{"formula": "BN", "sg": "F-43m", "xc": "DFT (PBEsol)", "unit-cell parameter a [Å]": 3.607, "mass density [g/cm3]": 3.511, "nearest-neighbor distance averaged over all atoms [Å]": 1.562, "mean N–neighbor distance (4 nearest neighbors) [Å]": 1.562, "experiment": "a = 3.616 Å (c-BN, 298 K, X-ray structural analysis), density = 3.5 g/cm³ (cubic, 298 K)"}
{"formula": "Co2P", "sg": "Fm-3m", "case": "on the lattice of Ir2P", "xc": "DFT (PBE)", "net spin moment [μB/atom]": 0.00}
{"formula": "zinc-blende ZnSe", "sg": "F-43m", "case": "-0.8% biaxial strain in the (001) plane", "xc": "DFT (PBEsol)", "mass density [g/cm3]": 5.409, "nearest-neighbor distance averaged over all atoms [Å]": 2.433, "min. Zn–1NN distance [Å]": 2.433, "largest Zn–ligand distance in the first coordination shell [Å]": 2.433, "relative change in the (001) interplanar spacing [%]": 0.951, "experiment": "unstrained ZnSe (zincblende, F-43m): density = 5.27 g/cm³"}
{"formula": "GaIn2N3", "sg": "P-3m1", "case": "(0001)-plane biaxial strain: +2%", "xc": "DFT (PBEsol)", "relative change in the (0001) interplanar spacing [%]": -0.979}
{"formula": "Co2IrTa", "sg": "P4/mmm", "xc": "optB88-vdW", "density of states within about 0.2 eV of the Fermi energy [states/eV per atom]": 0.814, "average Fermi velocity [10⁵ m/s]": 3.092}
{"formula": "BiTlTe2", "sg": "R-3m", "xc": "PBE0@PBE", "computed bandgap energy [eV]": 0.92}
{"formula": "PtLi", "sg": "P-6m2", "xc": "DFT (PBEsol)", "stiffness matrix element C13 [GPa]": 46.82, "stiffness matrix element C33 [GPa]": 174.7, "stiffness matrix element C44 [GPa]": 28.82, "Poisson's ratio from the Hill-averaged bulk and shear moduli": 0.306, "polycrystalline longitudinal sound velocity [km s⁻¹]": 4.063, "vt (polycrystal) [km s⁻¹]": 2.147}
{"formula": "hexagonal HfB2", "case": "at 5 GPa", "xc": "DFT (PBEsol)", "remark": "without LO-TO splitting", "highest phonon wavenumber at q = 0 (without LO–TO splitting) [cm^-1]": 839}